First-principles data

cubic Y₂O₃ (Ia-3), interstitial O, charge +2, C1 symmetry | PBEsol at r²SCAN's lattice | average distance between the defect O atom and 2 neighboring O atoms 1.465 angstrom